According to PET-MAD-S 1.6+D3(BJ) (machine-learned potential), monoclinic BaSrCa₄F₁₂ (No. 12) has a volume of 14.8 Å³/atom.
According to DFT (LDA), a neutral S vacancy (V(S)) (site 3 of 3) in trigonal ordered CdS₀.₇₅Se₀.₂₅ (No. 156) (relative to the pure elements, supercell of 32 atoms) has a formation energy of 2.82 eV.
According to rev-vdW-DF2, a sheet of SnGeSe4 (P2/m) (1 layer) has an ionization potential of 5.91 eV.
At the BLYP+D3(BJ) level, cubic Na₃AuO (No. 221) shows a hole mass (harmonic mean over directions) of 0.605 m_e.
According to DFT-PBE, an orthorhombic ordered Ta₀.₅Nb₀.₅As₀.₅P₀.₅(1 0 0) slab (No. 44) (6.7 Å slab) has a work function of 4.74 eV.
According to DFT (LDA), a (100) slab of NiSi (≈8 Å thick, Si → Ge substitution at the outermost Si sites) has a work function of 4.96 eV.
At the DFT-PBE level, Sn substituting for Zr in Zr2N (P42/mnm) (1 in 16) shows a density of states within about 0.4 eV of the Fermi level of 0.524 states/eV per atom.
At the DFT-PBEsol level, a NiAs-type TiAs(112̄0) slab (7.2 Å slab) shows a surface energy of 1.52 J/m2.
At the DFT (r2SCAN) level, hexagonal BaPtSb (No. 187) shows a density of states within about 0.4 eV of the Fermi level of 0.610 states/eV per atom.
According to DFT-PBE, rhombohedral KBiO₃ (No. 167) has a volume of 15.4 Å³/atom.
At the MACE-MPA-0 (machine-learned potential) level, monoclinic ordered Hf₀.₅Ti₀.₅Si₃O₈ (No. 5) shows a volume of 17.0 Å³/atom.
According to DFT-PBEsol, a sheet of Al5GaSe6 (remark: doubtful) has an electron affinity of 3.80 eV.
At the revTPSS level, orthorhombic WMoSO₃ (No. 38) shows a calculated band gap of 0.00 eV.
At the SevenNet-0 (machine-learned potential) level, trigonal FePtNi (No. 156) shows a volume of 12.8 Å³/atom.
According to SevenNet-0 (machine-learned potential), a neutral Cl vacancy (V(Cl)) in cubic ordered KI₀.₇₅Cl₀.₂₅ (No. 221) (relative to the pure elements, supercell of 32 atoms) has a formation energy of 2.07 eV.
According to PBE+D3(BJ), an ultrathin sheet of monoclinic MoReS₄ (No. 12) (layer number N = 1) has a cleavage energy of 0.59 J/m2.
At the DFT-PBE level, monoclinic GaAl₅N₆ (No. 8) shows a lattice constant a of 11.49 Å, a lattice constant b of 3.143 Å, a lattice constant c of 7.432 Å and a β of the conventional cell of 104.7 °.
According to DFT-PBE, the (11-20) surface of wurtzite InAs (P63mc) (8.7 Å film) has a surface energy of 0.39 J/m2. In the lab, InAs (F-43m) shows a surface energy of 0.43 J/m² (single crystal, (110) face, indentation).
According to MACE-MPA-0 (machine-learned potential), trigonal NiCu₂Al (No. 156) has a formation energy of -0.11 eV/atom.
According to MACE-MPA-0 (machine-learned potential), triclinic ordered YTa₀.₅Nb₀.₅O₄ (No. 1) has a bulk modulus of 145 GPa.
At the MACE-MPA-0 (machine-learned potential) level, the (010) surface of GaBO2S (Ima2) (18.0 Å film) shows a surface energy of 0.27 J/m2.
According to DFT-PBEsol, a Sb-on-Hg substitution (Sb(Hg)) in tetragonal K₂HgO₂ (No. 139) (substituted fraction x = 1/5) has a calculated widest gap near the Fermi level of 1.178 eV and a calculated gap between filled and empty levels of 0.462 eV.
At the DFT (LDA) level, the (101) surface of bct C (I4/mmm) (6.5 Å film, hydrogen-capped) shows a distance between the film's outermost nuclei other than H of 5.046 Å and a shortest distance between two atoms other than H of 1.497 Å.
According to DFT-PBEsol, a neutral B interstitial (Bᵢ) in rhombohedral IrCu (No. 166) (32-atom simulation cell) has a density of states within about 0.4 eV of the Fermi level of 0.873 states/eV per atom.
According to DFT-PBEsol, a neutral Ge vacancy (V(Ge)) in cubic GeTiO₄ (No. 216) (24-atom simulation cell) has a net spin moment of the cell of 4 μB.
At the PBE+D3(BJ) level, hexagonal ordered GaSe₀.₅S₀.₅ (No. 187) shows a volume of 23.2 Å³/atom.
According to r²SCAN+rVV10, trigonal Mg₃Zn₃S₅Se (No. 156) has a calculated widest gap near the Fermi level of 2.453 eV and a calculated gap between filled and empty levels of 2.453 eV.
At the DFT (r2SCAN) level, a neutral Nb vacancy (V(Nb)) in sulvanite Cu₃NbS₄ (32-atom simulation cell) shows a net spin moment of the cell of 1 μB and a largest spin moment on one atom of 0.108 μB.
According to DFT-PBEsol, a tetragonal RuIrCo₃(1 1 0) slab (No. 107) (7.4 Å slab) has a work function of 5.08 eV.
According to DFT (LDA), an ultrathin sheet of monoclinic ordered GaTe₀.₅Se₀.₂₅S₀.₂₅ (No. 8) (layer number N = 1) has an electron affinity of 4.22 eV.
At the DFT-PBE level, monoclinic Mg₃SbAs (No. 12) shows a formation energy of -0.47 eV/atom.
According to PBEsol+D3, cubic SrB₆ (No. 221) (remark: doubtful: it includes the strain energy of another functional's geometry) has a formation energy of -0.46 eV/atom. In experiments on it, the formation enthalpy is -50.4 kcal/mol, or -0.312 eV/atom (298 K).